Calculated properties

Zr₃TiCo₄Sb₄ (space group P-43m) by DFT (r2SCAN) => hole mass (harmonic mean over directions) 1.290 m_e, energy of mixing from TiCoSb and ZrCoSb in the F-43m structure 13.31 meV/atom
B4 MgO by DFT (PBEsol) => lattice constant a 3.303 Å, lattice constant c 5.024 Å, density 2.820 g/cm³, mean distance to the nearest neighbour 1.976 Å, shortest distance between two atoms 1.976 Å; vs measured: MgO (Fm-3m): density 3.58 g/cm³ (Irtran 5)